At the r²SCAN+rVV10 level, AgNb2S4 (P3m1, #156) shows a plasma frequency of 2.38 eV, a rms Fermi velocity of 3.26 ×10⁵ m/s, a resistivity times mean free path of 29.0 ×10⁻¹⁶ Ω m², a lowest plasma frequency of 0.43 eV, a highest plasma frequency of 2.90 eV and a resistivity times mean free path along best axis of 19.6 ×10⁻¹⁶ Ω m².
At the r2SCAN level, ZrPt2Ag (P4/mmm, #123) shows a mean Bader basin volume (Zr) of 12.2 Å³, a mean Bader basin volume (Pt) of 20.6 Å³ and a mean Bader basin volume (Ag) of 15.6 Å³.